* clean Cu(111), reaction [C8H17S]* + HfCl4 → Cl* + [C8H17S]HfCl3 at a full inhibitor layer of 1-octanethiol (bound by OctSH → C8H17S* + ½ H2; 6.1 per nm²), surface cell area 1.48 nm², p = 10 Pa: transition-state theory on rev-vdW-DF2//r2SCAN+rVV10 (remark: not checked against measurements; from a constrained structure, not a true saddle; with estimated vibrations) log10 of the surface reaction rate constant relative to the adsorbed state, k in s⁻¹, T = 250 °C -24.9
* bixbyite-phase Y2O3 (111) surface after fluorination (3.1 × 10¹⁴ bridging F atoms/cm²), surface Y atom (bonded to 4 O and 2 F; 1.0 Å below the surface's top heavy atom; one of 3 alike): r2SCAN ΔSCF on r2SCAN+rVV10 geometries (remark: its lab check passed, but had no case like this; less sure for a transition metal in a compound) yttrium 3d5/2 core-electron binding energy shift (ΔCEBE) from the same level in the substrate 0.75 eV, initial-state contribution to the Y 3d5/2 core-level shift relative to the substrate peak 0.58 eV, relaxation contribution to the Y 3d5/2 chemical shift with respect to the substrate peak 0.17 eV